Ge segregant at the Ti-terminated Rh(111)/TiN(111) coincidence interface (solute at its lowest-energy site, one per 1.00 nm², with TiN strained -0.4% and -0.4% to fit a 16:13 surface-cell match at 13.9° rotation) was studied in r2SCAN (remark: an idealized interface, with no sites tried inside the TiN), where its shortest Ge-Rh distance from the solute equals 2.65 Å, its Bader charge of the Ge solute equals 0.40 e, its Hirshfeld magnetic moment of the Ge solute equals 0.00 μB and its Voronoi volume of the Ge solute equals 14.0 Å³.